Calculated properties

harmonic transition-state theory on RPBE//rev-vdW-DF2 predicts that the reaction MoF6* → MoF5* + F* on Si-terminated tetragonal MoSi2(112) precovered with 4.8 I per nm² (1.24 nm² cell) (remark: the surface itself rearranges; the layer rearranges into a higher form than its reference, and a lower one may exist; a ligand has nearly left the adsorbed molecule; may be too fast, as any rise to the separated fragments isn't counted; the reactant is unbound in this method, so this means little) has a log10 k_f(200 °C) in s⁻¹ of 12.4, a log10 k_f(300 °C) in s⁻¹ of 12.4 and a log10 k_f(400 °C) in s⁻¹ of 12.4.